First-principles data

formula  symmetry  system  functional  computed bandgap energy [eV]
pyrochlore indium disilicate  -  -1% biaxial strain parallel to (001)  DFT (r2SCAN)  2.74
orthorhombic Sb2SO6  Ccce, #68  -  hybrid DFT (HSE06)  2.79